First-principles data

Crystal & Space group & System & Theory & Remark & Result \\
\hline
FrScO$_2$ & P6$_3$/mmc, no. 194 & - & GGA-PBEsol & - & volume 16.5 Å³ per atom \\
PtTeBr2 & P21/m & on the lattice of PtTeCl2 & GW (G₀W₀@PBE) & - & theoretical smallest direct gap 1.904 eV \\
YbHgSn & P6$_3$mc, no. 186 & - & GGA-PBEsol & without LO-TO splitting & highest zone-center phonon 142 cm⁻¹ \\
WGe5C6 & C222 & - & r²SCAN & - & longest distance from Ge to its first shell of neighbours 2.014 Å \\